How well do first-principles methods describe Hf4N3 (R-3m)?

Lattice constant c: calculated: r2SCAN meta-GGA 31.01 Å | expt.: 31.16 Å (rhombohedral)
Lattice constant a: calculated: r2SCAN meta-GGA 3.203 Å | expt.: 3.214 Å (ζ, X-ray powder diffraction)